First-principles data

At the LAK on r²SCAN geometries level, a Ga atom (bonded to 4 O at 1.78 to 1.94 Å) in amorphous InGaZnO4 (defect-free, quenched sample 1) (remark: such values missed their lab check; a learned potential made the glass) shows a ⁷¹Ga quadrupolar coupling constant C_Q of 24.5 MHz.
At the r²SCAN+rVV10//rev-vdW-DF2 level, the reaction MoI* + H* → Mo* + HI* on Si-terminated tetragonal MoSi2(112) (remark: the same calculation in rev-vdW-DF2 missed its lab check; the top lies below the separated reactants or products) shows an activation barrier with respect to the separately adsorbed reactants of 2.73 eV.
At the r²SCAN+rVV10 level, a surface O atom (bonded to Si, and to Hf of the adsorbate; 0.1 Å above the adsorbate-free surface's top heavy atom) beside the adsorbed product of the step O-Hf(MeCp)2(OMe)* → O-HfH(MeCp)2* + H2C=O (earlier: Hf(MeCp)2Me(OMe) binds at O-H and loses Me as CH4) on (101) face of alpha-cristobalite SiO2 carrying 4.9 hydroxyls per square nanometre as single silanols (coverage 0.61 per nm²) (remark: the product may have lower forms) shows a bond length d(O-Si) of 1.60 angstrom and a surface–adsorbate O–Hf bond length of 1.97 angstrom.
At the r²SCAN+rVV10//rev-vdW-DF2 level, the monoclinic CuAl (0 0 1) surface in C2/m (outer planes as cut: Al/Al/Al/Cu at depths of 0.0/0.2/0.4/1.7 Å, axes: 12.1 × 4.1 × 6.9 Å) (remark: not checked against measurements) shows an E_vac − EF of 4.53 eV.
According to ωB97M-V//ωB97X-D3(BJ), the gas-phase dissociative electron attachment e⁻ + SiH3(OMe) → SiH2(OMe)⁻ + H (remark: not checked against measurements) has a thermochemical threshold at 0 K of 2.56 eV.
At the a collision-limit estimate on ωB97M(2)//PBE0-D3(BJ) with Lindemann falloff level, the gas-phase reaction Al(C2H5)2Cp → Al(C2H5)Cp + C2H5 (remark: not checked against measurements) shows a log10 of the upper-bound rate coefficient in s⁻¹ (300 °C, 100 Pa N2 buffer gas) of -7.8.
According to PBEsol on HSE06 geometries, the gallium-carbon pair (Ga_Si–C_i) in Si (charge 0, spin 1/2, about C2v symmetry, nucleus: Si with 4 Si at 2.35 to 2.36 Å, 8.95 Å from the atom with the most spin, mean of 4 alike) has a net unpaired spin inside the atomic Voronoi polyhedron of 0.003 electrons.
According to rev-vdW-DF2 on r²SCAN+rVV10 geometries, an isolated Mn atom on suspended graphene with a 555-777 reconstructed double vacancy (remark: not checked against measurements; a lower path may be missing; assumes that the spin changes freely) has an energy barrier for passing through the monolayer from the landing site of 2.38 eV.
According to r²SCAN+rVV10, W(110) with one in four surface atoms substituted by Zn (remark: the added element's arrangement is assumed) has a mean d-band energy of surface-layer W relative to the Fermi energy of 0.06 eV and a mean d-band energy of surface-layer Zn relative to the Fermi energy of -6.69 eV.
At the rev-vdW-DF2 level, Mo(111) slab with an AlF adsorbate layer (1.2 nm² cell) (remark: not checked against measurements) shows an E_ads per adsorbate at 0.8 nm⁻² (average, negative = bound) of -3.09 eV, an E_ads per adsorbate at 3.3 nm⁻² (average, negative = bound) of -3.14 eV, an E_ads per adsorbate at 5.8 nm⁻² (average, negative = bound) of -3.07 eV, an E_ads per adsorbate at 7.5 nm⁻² (average, negative = bound) of -3.04 eV, an E_ads per adsorbate at 9.2 nm⁻² (average, negative = bound) of -2.98 eV and an E_ads per adsorbate at 11.6 nm⁻² (average, negative = bound) of -2.92 eV.
At the optB88-vdW//rev-vdW-DF2 level, the elementary step cyclo[CCCH2CH2CHCHCH2CH]* → cyclo[CCCH2CHCHCHCH2CH]* + H* on the Rh(211) surface (remark: the same calculation in rev-vdW-DF2 missed its lab check) shows an activation barrier relative to the adsorbed reactant of 0.73 eV.
At the HSE06 on r²SCAN geometries level, an O atom (neighbours Zn at 2.02 Å (which has 4 O), Zn at 2.04 Å (5 O), In at 2.09 Å (5 O), In at 2.25 Å (6 O); 3.93 Å from the defect) at interstitial H (charge -1; as H on metal; nearest metals In at 1.8 Å, Ga at 2.3 Å, Ga at 2.7 Å, Zn at 2.8 Å and Zn at 3.0 Å) in amorphous oxide with a metal composition of In:Ga:Zn = 4:2:3 (remark: such values missed their lab check; a learned potential made the glass; usually not the lowest form at this charge) shows a C_Q(¹⁷O) of -3.47 MHz and an asymmetry ηQ of the quadrupole coupling tensor of 0.38.
According to r²SCAN+rVV10, one niobium atom on a suspended hexagonal BN single layer with one boron monovacancy (at the transition state for passing through) has a distance of the atom from the monolayer mid-plane of 0.04 angstrom, a Bader charge on the Nb atom of 1.62 e, a local magnetic moment on the Nb atom from Hirshfeld partitioning of 0.00 μB, a total spin magnetic moment of 0 μB, a shortest Nb-N distance of 1.89 angstrom and a shortest Nb-B distance of 2.60 angstrom.
According to r²SCAN, a Ga atom (bonded to 4 O at 1.85 to 1.89 Å) in amorphous Ga2O3 (defect-free, quenched sample 3) (remark: such values missed their lab check; a learned potential made the glass) has a ⁷¹Ga quadrupolar coupling constant C_Q of 2.2 MHz and an asymmetry ηQ of the quadrupole coupling tensor of 0.65.
At the PBE0-D3(BJ)//ωB97X-D3(BJ) level, SiF3O → SiF3 + O (gas phase) (remark: not checked against measurements) shows a ΔE_diss(0 K) of 4.80 eV.
At the r²SCAN+rVV10 level, the reaction NH2* + H* → NH3(g) (recombinative desorption) at two neighbouring top atoms (Ga-NH2 and Ga-H) on otherwise H-passivated GaN(0001) slab in which one Sc replaces the nearest like top-layer atom not bonded to the reactive site (H on three top atoms in four, 1.05 nm² cell) (remark: this method missed its lab check on barriers; the surface rearranged as it relaxed) shows a forward reaction barrier, Ea,fwd of 2.27 eV, an energy barrier of the reverse surface reaction, from adsorbed products of 0.27 eV and a maximum uphill energy along the full pathway through desorption, from any state to any later one of 3.05 eV.
At the r²SCAN + Landauer transport level, Mn at the Σ5 (210)[001] symmetric tilt grain boundary in fcc Ir (substituting for Ir, 6.05 solute atoms per nm²) (remark: this method missed its lab check on pure metals' clean boundaries; what a magnetic solute adds depends strongly on the functional; may not be converged) shows a specific resistance, ↑ spin channel only of 1.52 fΩ m² and a spin-down channel area-specific resistance of 1.69 fΩ m².
According to r²SCAN-D4//ωB97X-D3(BJ), dissociative electron ionisation of isolated RuH2(CO)4 (products: RuH2(CO)3, CO⁺, 2 e⁻) (remark: not checked against measurements) has a thermochemical threshold at 0 K of 15.55 eV.
According to BEEF-vdW on rescaled rev-vdW-DF2 geometries, inward diffusion of C at the Si-terminated NiSi2(111) surface (2.0 C atoms/nm², from its most stable site on the surface to that up to 2.58 Å deep) (remark: not checked against measurements) has an overall energy barrier without zero-point correction of 0.86 eV.
According to optB88-vdW on rev-vdW-DF2 geometries, an ordered monolayer of the amine C18H39N (R-NH2 → RNH2*, R = octadecyl) on bare Co(0001) (3.81 molecules per nm², 1 per cell) (remark: not checked against measurements; noisy by about 0.05 eV) has a bare-surface work function Φ0 of 5.24 eV.
According to LAK + Boltzmann transport with a constant mean free path, Lu6Ni2Ga in Immm (r2SCAN structure, axes a < b < c) (remark: the same calculation in r2SCAN missed its lab check) has a Hall carrier density at 295 K from the absolute value of the average Hall coefficient of 1.70 ×10²² cm⁻³ and a μH(295 K) per nm of mean free path of 1.10 cm²/Vs.
According to HSE06 on r²SCAN geometries, a Ga atom (bonded to 4 O; to 5 O without the defect; 2.53 Å from the defect) at interstitial H (charge +1; as a hydroxyl; nearest metals Zn at 2.4 Å, Ga at 2.5 Å, In at 2.6 Å, In at 2.9 Å and Ga at 3.0 Å) in amorphous oxide with a metal composition of In:Ga:Zn = 3:2:1 (remark: such values missed their lab check; a learned potential made the glass) has a ⁷¹Ga quadrupolar coupling constant C_Q of -15.0 MHz.
At the HSE06 level, Pca2_1 ZrO2 with 12.5 cat.% Y clustered on adjacent cation sites and compensating V_O on 3.12% of O sites (stress-free, Zr28Y4O62 cell, single domain, axis 1 the long one and 3 along the polarization as counted from fluorite) (remark: not checked against measurements; the polar phase is strongly distorted) shows an e33 piezoelectric coefficient of 0.00 C/m², an e31 piezoelectric coefficient of -0.68 C/m², an e32 piezoelectric coefficient of -0.97 C/m², an e15 piezoelectric coefficient of 0.09 C/m² and an e24 piezoelectric coefficient of 0.80 C/m².
At the r²SCAN-D4/SMD//B3LYP-D4 level, Si–Si bond rupture by NH3 in an aqueous medium for silicon modeled as SiH3-SiH3 (3 further explicit waters, etchant at 1 mol/L, direct path with no adduct) (remark: this method missed its lab check; the change with temperature is unreliable) shows a log10 k (Eyring, per bond, k in s⁻¹, 80 °C, 1 M etchant) of -10.1.